Formula, Case, Theory, Remark, Result
amorphous SiO2 terminated with free OH groups at 1.4 per nm², "etch step (*O)3SiF + HF(g) + NH3(g) → (*O)2SiF2 + *OH + NH3(g) (HF breaking the Si-O back bond, with NH3 as the proton's relay), at the silicon atom that originally has one 1.58 Å Si-F bond and 1.62, 1.64 and 1.66 Å Si-O bonds, losing the 1.66 Å bond, 1.45 nm² per cell", rev-vdW-DF2//r2SCAN+rVV10, "r2SCAN+rVV10 missed its lab check on barriers; a barrierless path may exist; a higher saddle may lie on the way; one patch of a glass that a learned potential made; one site of one small amorphous model; the saddle covers only a later part of the step; the saddle covers only part of the step; the surface is metastable, as it has a lower form", reverse barrier (from the adsorbed products) 0.71 eV
near-interface Si dangling bond with three C neighbours in SiO2 on the polar 4H-SiC surfaces, "0.8 Å into the 4H-SiC from interface 1, the Si face, (0001), of 4H-SiC against SiO2, total charge 0, reaction: Si• + H2S → Si-SH + H", RPBE, "one path at one site in one model; the end is hardly a minimum; more than one step, with one saddle converged; not checked against measurements", reverse barrier 0.05 eV